First-principles data

Q: What does optB88-vdW give for a sheet of NbSe2 (P63/mmc) (1 layer)?
A: The mean density of states in a window of roughly ±0.2 eV centred on EF is 0.905 states/eV per atom.